Relaxed structures from a DFT study of the aqueous cleavage of the Si-N bond of Si(OSi(OH)3)(OH)2-NHSiH3 (a cluster model of nitride with silica on it) by HF with H3PO4; 3 further explicit waters, its parts already together

They can include metastable forms and fragments. Learned potentials proposed many of the starting structures.

The reactants' complex (1 F, 19 H, 1 N, 13 O, 1 P and 3 Si atoms, singlet), relaxed in B3LYP-D4 in a continuum of water:
38
pbc="F F F"
O 0.818 -1.291 -2.77
Si 1.818 -0.044 -2.471
O 2.503 0.477 -3.851
O 2.899 -0.522 -1.334
O 0.994 1.254 -1.9
Si 0.168 1.904 -0.677
O 0.869 1.747 0.766
O -0.134 3.441 -1.074
N -1.386 0.977 -0.623
Si -2.563 1.051 -2.019
F -2.695 1.457 1.744
O -0.279 -1.498 -0.326
P 0.572 -1.794 0.891
O 0.057 -3.065 1.679
O 1.999 -2.329 0.446
O 0.708 -0.606 1.829
O -2.323 -2.691 2.854
O -1.548 -0.066 3.142
O 3.709 1.305 0.403
H 0.329 -1.578 -1.956
H 3.103 -0.107 -4.339
H 3.301 0.175 -0.735
H 0.829 0.843 1.229
H -0.51 4.06 -0.428
H -1.903 1.216 0.261
H -3.188 2.385 -1.966
H -3.531 -0.036 -1.785
H -1.773 0.848 -3.247
H -2.19 0.752 2.395
H -1.087 -0.036 -0.48
H -0.833 -2.953 2.119
H -2.48 -3.219 3.654
H -3.076 -2.882 2.269
H 2.432 -1.727 -0.221
H -0.663 -0.218 2.702
H -1.972 -0.957 3.113
H 4.193 2.066 0.046
H 2.832 1.657 0.658

The products' complex (1 F, 19 H, 1 N, 13 O, 1 P and 3 Si atoms, singlet), relaxed in B3LYP-D4 in a continuum of water:
38
pbc="F F F"
O 4.986 -0.394 1.031
Si 3.36 -0.5 1.026
O 3.012 -1.237 2.436
O 2.845 -1.351 -0.268
O 2.677 0.987 0.981
Si 1.417 1.961 0.71
O 0.284 1.671 1.841
O 0.852 1.889 -0.803
N -2.333 1.649 -1.926
Si -3.914 2.198 -2.645
F 1.958 3.46 0.901
O -1.32 -1.234 0.402
P -0.764 -1.436 -1.091
O -1.88 -1.056 -2.016
O -0.488 -2.99 -1.247
O 0.534 -0.668 -1.249
O 1.661 -3.844 0.012
O 0.284 -1.026 2.538
O -2.182 1.373 0.911
H 5.437 -0.078 0.234
H 2.045 -1.292 2.63
H 1.965 -1.093 -0.685
H -0.673 1.683 1.554
H 0.647 0.953 -1.101
H -2.159 0.611 -2.072
H -3.814 1.948 -4.095
H -4.047 3.631 -2.324
H -4.945 1.37 -1.992
H -2.304 1.764 -0.888
H -0.655 -1.269 1.147
H -1.516 2.147 -2.304
H 0.321 -3.335 -0.75
H 2.216 -3.031 0.004
H 1.482 -4.017 0.95
H -0.185 -1.308 3.339
H 0.241 -0.042 2.532
H -2.083 0.401 0.797
H -2.958 1.504 1.478

An intermediate (1 F, 19 H, 1 N, 13 O, 1 P and 3 Si atoms, singlet), relaxed in B3LYP-D4 in a continuum of water:
38
pbc="F F F"
O 0.997 -1.97 -1.751
Si -0.486 -1.346 -2.094
O -0.779 -1.705 -3.664
O -1.587 -2.094 -1.164
O -0.49 0.258 -1.878
Si -0.054 1.57 -0.973
O -0.57 3.084 -1.426
O 0.773 1.284 0.439
N -1.815 1.46 -0.035
Si -2.26 2.773 1.114
F 1.434 1.777 -1.806
O -0.008 -2.289 2.437
P -1.111 -1.269 2.456
O -0.487 0.207 2.687
O -2.058 -1.528 3.718
O -2.001 -1.117 1.265
O 1.828 -2.391 0.705
O 3.069 -0.182 0.592
O 3.062 -0.336 -2.232
H 1.793 -1.438 -2.028
H -1.609 -1.407 -4.065
H -1.728 -1.77 -0.233
H 0.063 3.581 -1.966
H 2.295 0.436 0.549
H -2.512 1.432 -0.788
H -3.151 2.195 2.143
H -1.028 3.297 1.734
H -2.967 3.819 0.349
H 1.423 -2.363 -0.216
H -1.904 0.533 0.426
H 0.15 0.274 3.42
H -1.593 -1.826 4.519
H 3.368 -0.235 -0.34
H 0.301 0.969 1.236
H 1.061 -2.338 1.401
H 2.371 -1.503 0.75
H 2.583 0.52 -2.26
H 3.627 -0.363 -3.019

An intermediate (1 F, 19 H, 1 N, 13 O, 1 P and 3 Si atoms, singlet), relaxed in B3LYP-D4 in a continuum of water:
38
pbc="F F F"
O 0.509 -2.126 -2.388
Si -1.031 -1.535 -2.383
O -1.694 -1.992 -3.807
O -1.811 -2.254 -1.156
O -1.046 0.074 -2.245
Si -0.342 1.424 -1.597
O -0.913 2.922 -2.047
O 0.746 1.226 -0.358
N -1.868 1.471 -0.27
Si -2.02 2.891 0.822
F 0.914 1.463 -2.728
O 0.393 -2.304 1.936
P -0.612 -1.149 2.175
O 0.175 0.212 2.184
O -1.195 -1.4 3.627
O -1.759 -1.054 1.231
O 1.923 -2.324 -0.024
O 3.152 0.111 0.025
O 2.654 0.265 2.696
H 1.127 -1.809 -3.065
H -2.581 -1.675 -4.033
H -1.785 -1.834 -0.256
H -0.401 3.347 -2.751
H 2.36 0.621 -0.281
H -2.715 1.402 -0.847
H -2.68 2.442 2.069
H -0.669 3.403 1.12
H -2.846 3.905 0.137
H 1.415 -2.302 -0.868
H -1.86 0.588 0.272
H 1.174 0.195 2.469
H -0.535 -1.485 4.338
H 3.906 0.405 -0.507
H 0.447 0.972 0.536
H 1.027 -2.279 1.08
H 2.461 -1.494 -0.031
H 2.977 -0.528 3.152
H 3.007 0.204 1.773
